Simulation summary

fluorite CdF2 [#225], neutral fluorine monovacancy, 24-atom host supercell / GGA-PBE / mean outward displacement of first-shell atoms from the defect site 0.069 Å / largest atomic shift in the host crystal 0.182 Å
Al5 Cu1 Mo1 W1 [#123], neutral antisite aluminum on the copper sublattice, vs. pure elements, 32 atoms/cell / PET-OMat-S (machine-learned potential) / formation enthalpy -0.7 eV
Ge1 Pb1 S1 Se1 [#31] / MS2 (remark: doubtful: it includes the strain energy of another functional's geometry) / formation enthalpy -0.3 eV per atom
Nb1 S2 (001) [#141], film thickness 4.8 Å / RPBE (remark: doubtful: it includes the strain energy of another functional's geometry) / γ_surf 0.2 J m⁻²